Simulation summary

orthorhombic titanium dioxide (001) surface [No. 62], 9.0 Å thick film by PBEsol+U => electron affinity 3.2 eV; vs experiment: TiO2 (rutile, P42/mnm): electron affinity = 4 eV
orthorhombic zirconia (100) surface [No. 29], 8.0 Å thick film by PBEsol => electron affinity 3.5 eV; vs experiment: ZrO2 (phase not stated): electron affinity = 2.5 eV
Si3GeSn2 [Imm2], (100) surface, 4.2 Å film, hydrogen-capped by PBE => electron affinity 3.5 eV
chalcopyrite magnesium silicon nitride (110) surface, 8.1 Å thick film by rev-vdW-DF2 => electron affinity 3.1 eV